First-principles data

monoclinic As2S2O (C2, #5) | DFT-LDA (remark: doubtful: it includes the strain energy of another functional's geometry) | energy of mixing from As2O3 and As2S3 in the C2 structure: 86.64 meV/atom